DFT results

With HSE12s, we obtain for an Al_Ge center in ScAgGe (space group P-6m2) (1/12 substitution) a density of states within about 0.4 eV of the Fermi level of 0.207 states/eV per atom.

Calculations on V2TiGa2 (space group P4/mbm) with MVS yield a density of states within about 0.4 eV of the Fermi level of 0.728 states/eV per atom.